First-principles data

We ran DFT (r2SCAN) on WLiSbO₆ (010) (Pbcn, No. 60) (outermost layer 2 O, subsurface Li) and found that its surface relaxation Δz of the outer O atoms (relative to the slab center, outward positive) is 0.00 Å.
When a F-on-S substitution (F_S) in TiCuNaS₃ (Pnma, No. 62) (4c site (0.09, 0.25, 0.57), most favorable growth conditions for this defect) is calculated with r2SCAN with HSE06 band edges, the formation energy with the Fermi level at midgap is 0.62 eV.